Calculations on AgDyTe2 (space group P-421m) with r2SCAN+rVV10 yield an rms atomic displacement of silver per Cartesian direction at 0 K of 0.053 Å, an rms atomic displacement of dysprosium per Cartesian direction at 0 K of 0.038 Å and an rms atomic displacement of tellurium per Cartesian direction at 0 K of 0.040 Å.